monoclinic HfO2 [P21/c], vacancy of O, on the O site with 4 Hf neighbours at a mean 2.20 Å, net spin 0 μB at charge 0 and 1 μB at charge -1 by HSE06 (remark: the host also self-traps holes; such energies were too low in their lab check) -> vertical photoluminescence energy for hole capture at charge -1 4.54 eV